Computed values

a shorted capacitor of polar (Pca21) Hf0.5Zr0.5O2 (001) between Mo(110) electrodes, 8 cation planes thick, ordered alloy, bcc Mo strained to fit the film, abrupt single-domain model, polarization counted from cubic fluorite, with Al in place of all the outermost cations and 1/2 O removed for each outermost cation at its top interface, polarized away from the top interface, at the interface that the polarization points toward; r²SCAN+rVV10 (remark: not checked against measurements; the film reconstructed here); 2D density of Hf(film)···Mo(electrode) close contacts 13.9 per nm²; length of the shortest contact between hafnium in the film and molybdenum in the electrode 2.83 Å; mean interfacial bond length between film Hf and electrode Mo 3.29 Å